Computed values

Pr2CF2 (P-3m1) was studied in r²SCAN+rVV10, where its formation energy per atom equals -2.53 eV/atom.